Within PBEsol on r2SCAN geometries, the mean line of the regular Ta atoms inside the electrode in a stack of amorphous SiO₂ capacitor with TaN(001) electrodes and 4.0 excess O atoms per nm² (remark: one small model of the interface) is found to have a standard deviation of per-atom Ta 4f shifts in the initial-state approximation of 0.19 eV.